Calculated properties

1. BiNi2F9 in P321: optB88-vdW (remark: doubtful: it includes the strain energy of another functional's geometry) ΔE$_f$ -2.08 eV/atom
2. CoIrGe$_2$Si$_2$ in No. 166: PBEsol ΔE$_f$ -0.34 eV/atom
3. Mg3Zn5S6Te2 in P3m1: PBEsol ΔE$_f$ -0.89 eV/atom
4. ReGe in No. 198: HSE06 (remark: doubtful: it includes the strain energy of another functional's geometry) ΔE$_f$ 0.08 eV/atom
5. MoPtS$_4$ in No. 12: r²SCAN+rVV10 ΔE$_f$ -0.49 eV/atom
6. Al$_2$Ta$_4$CN in No. 162: PET-OMat-S (machine-learned potential) ΔE$_f$ -0.62 eV/atom
7. TaAuH$_6$ in No. 166: RPA@r²SCAN ΔE$_f$ 0.56 eV/atom
8. Sn2Te3 in P1: PBEsol ΔE$_f$ -0.15 eV/atom
9. MgGeO$_3$ in No. 146, R3-ordered, unlike-pair fraction 62%: SevenNet-0 (machine-learned potential) ΔE$_f$ -2.05 eV/atom; vs lab value: MgGeO3 (phase not stated): formation enthalpy = -1208.3 kJ/mol (298 K)
10. NiSr$_2$O$_3$F in No. 129: r²SCAN+rVV10 ΔE$_f$ -2.68 eV/atom
11. C$_{17}$Fe$_5$PtO$_{16}$ in No. 2: rVV10 ΔE$_f$ -0.75 eV/atom
12. SnIn2Se4 in R3m, R3m order with 30% unlike pairs: SG4 (remark: doubtful: it includes the strain energy of another functional's geometry) ΔE$_f$ -0.47 eV/atom